compound  space group  functional  remark  E_mix (ref. SrSbO3 and SrAsO3, both C2/m) [meV/atom]
Sr2SbAsO6  C2/m  DFT-PBEsol  doubtful: the cell and its end members may not have kept one structure  -9.853